1. pyrochlore Ru2Ca2O7: DFT-r2SCAN density 4.94 g/cm³, energy above competing phases 9 meV/atom, cohesive energy 5.31 eV/atom
2. Be3BaO4 (P-62c, no. 190): GW (G0W0 from r²SCAN) computed band gap 6.74 eV
3. Nb18Sb11Te31 (P3m1, no. 156): r²SCAN+rVV10 bulk modulus 74 GPa
4. GaBa2 (Pnma, no. 62), (111) face: r²SCAN+rVV10 surface energy 0.54 J/m2
5. Sn2Zn3Ge5P6 (I-43m, no. 217): DFT-r2SCAN shear modulus 48 GPa, Young's modulus 119 GPa
6. CaPbMgTe3 (P3m1), (01-12) surface: r²SCAN+rVV10 surface energy 0.39 J/m2
7. Th3La2CN4 (R-3m, no. 166): DFT-r2SCAN volume 18.2 Å³/atom
8. VPaO5 (Pbcm, no. 57), (100) face: DFT-r2SCAN surface energy 0.83 J/m2